Simulation summary

Calculations on ordered HfNiSi₀.₅Ge₀.₅ (P-4m2, #115) with r²SCAN yield a calculated electronic band gap of 0.7 eV.